First-principles data

AgHgN [P-6m2]
functional: DFT-PBEsol
lowest q = 0 optical phonon frequency ν_opt (minus sign if imaginary): 51.74 cm-1

matlockite (PbFCl) [P4/nmm], (001) biaxial strain, ε = -2.25%
functional: CHGNet 0.3.0 (machine-learned potential)
lowest q = 0 optical phonon frequency ν_opt (minus sign if imaginary): 49.10 cm-1

LiH2OCl [Cmcm], -0.75% biaxial strain in the (100) plane
functional: DFT (r2SCAN)
lowest q = 0 optical phonon frequency ν_opt (minus sign if imaginary): 97.98 cm-1

cubic perovskite CsCdF3 [Pm-3m], ε_[110] = -1%, uniaxial
functional: DFT-PBEsol
lowest q = 0 optical phonon frequency ν_opt (minus sign if imaginary): 75.17 cm-1

CsPbIF2 [P4/mmm]
functional: AM05
lowest q = 0 optical phonon frequency ν_opt (minus sign if imaginary): -79.36 cm-1

AlI3, two-dimensional (2D) nanosheet
functional: DFT-PBEsol
lowest q = 0 optical phonon frequency ν_opt (minus sign if imaginary): 50.29 cm-1

FeAu3 [Pm-3m]
functional: PET-OMat-S (machine-learned potential)
remark: not the ground state
lowest q = 0 optical phonon frequency ν_opt (minus sign if imaginary): 66.10 cm-1

ScGa3O6 [P-3m1]
functional: MACE-MPA-0 (machine-learned potential)
lowest q = 0 optical phonon frequency ν_opt (minus sign if imaginary): 93.70 cm-1

Ba4HfSnZr2O12 [P4/mmm]
functional: MACE-MPA-0 (machine-learned potential)
lowest q = 0 optical phonon frequency ν_opt (minus sign if imaginary): -30.14 cm-1

Ba2CuS3 [P-6]
functional: SevenNet-0 (machine-learned potential)
lowest q = 0 optical phonon frequency ν_opt (minus sign if imaginary): 46.73 cm-1

YScB2N4 [Cm]
functional: SevenNet-0 (machine-learned potential)
lowest q = 0 optical phonon frequency ν_opt (minus sign if imaginary): 82.47 cm-1

InAl5As6 [P3m1], +2.4% [1-100]/[11-20] shear strain
functional: DFT-PBEsol
lowest q = 0 optical phonon frequency ν_opt (minus sign if imaginary): 34.88 cm-1

ordered HgS0.25Se0.75 [P3m1]
functional: PET-OMat-S (machine-learned potential)
lowest q = 0 optical phonon frequency ν_opt (minus sign if imaginary): 21.45 cm-1

half-Heusler YPdBi
functional: BLYP
lowest q = 0 optical phonon frequency ν_opt (minus sign if imaginary): 110.1 cm-1

MnFeF4 [Cmmm]
functional: PET-OMat-S (machine-learned potential)
lowest q = 0 optical phonon frequency ν_opt (minus sign if imaginary): 37.59 cm-1

CsNaSnF6 [P3m1]
functional: SevenNet-l3i5 (machine-learned potential)
lowest q = 0 optical phonon frequency ν_opt (minus sign if imaginary): -29.49 cm-1